Computed values

Task: estimate the r2SCAN meta-GGA result for Al2Ge2O7 (#15).
Answer: EFG tensor eigenvalue V_zz for Al -2.13 ×10²¹ V/m², asymmetry parameter of the electric field gradient at Al 0.35, Al NQCC (absolute value) 7.56 MHz, highest ν_NQR(Al) 2.22 MHz, EFG tensor eigenvalue V_zz for Ge -5.41 ×10²¹ V/m² and asymmetry parameter of the electric field gradient at Ge 0.23

Q: What does r2SCAN+rVV10 give for Ce2H2I3Cl (#156)?
A: The average Bader volume of Ce is 19.9 Å3, the average Bader volume of H is 8.6 Å3, the average Bader volume of I is 43.0 Å3 and the average Bader volume of Cl is 31.2 Å3.

Task: estimate the r2SCAN meta-GGA result for BaCaPtSi3 (#69).
Answer: E_f -0.74 eV/atom

Q: What does r2SCAN+rVV10 give for Rb2Pb2Se2S (#12)?
A: The energy spacing of the two uppermost valence bands is 0.66 eV.

Task: estimate the r2SCAN meta-GGA result for Cu3GeCl2F6 (#12).
Answer: NN Ge–F separation 1.81 Å, NN Cu–Cl separation 2.22 Å and NN Cu–F separation 2.25 Å

Task: estimate the HSE06 hybrid DFT result for Rb2MnInBr6 (#225).
Answer: calculated band gap 0.00 eV

Task: estimate the r2SCAN meta-GGA result for HfNbCr (#74).
Answer: shear elastic modulus 49.6 GPa, modulus of elasticity in tension 132 GPa, Poisson coefficient 0.33, density 9.98 g/cm3, inverse volume compressibility 125 GPa and universal anisotropic index 0.20

Task: estimate the r2SCAN+U result for Cu3MgCo4O12 (#204).
Answer: unscreened plasma frequency 1.46 eV, root mean square (RMS) electron velocity on the Fermi surface 1.43 ×10⁵ m/s, resistivity–mean free path product (ρλ) 34.5 ×10⁻¹⁶ Ω m² and spin polarization of the current -33 %